Simulation summary

MS2 predicts that SICl (P1) (on the lattice of SeICl) has a calculated E_g^dir of 1.880 eV.
hybrid DFT (HSE06) gives tetragonal NiZnAl (P4₂/mmc) a c33 of 260.0 GPa, a c44 of 59.12 GPa, a Poisson's ratio (Hill) of 0.268, a polycrystalline longitudinal sound velocity of 5.907 km/s, a polycrystalline transverse sound velocity of 3.328 km/s and a Θ_D (elastic) of 448.5 K.
DFT-PBEsol predicts that tetragonal CaCu₂SiS₄ (I4̄2m) has a lowest optical phonon frequency at Γ (imaginary shown as negative) of 57.26 cm^-1, a one-third of the trace of the high-frequency dielectric tensor of 7.069, a static refractive index n(0) averaged over directions of 2.659 and a double refraction (n_e − n_o) of -0.103.
hybrid DFT (HSE06) gives monoclinic NbWSe₄ (Cm) an electronic density of states near the Fermi level (within about 0.2 eV) of 0.362 states/eV per atom.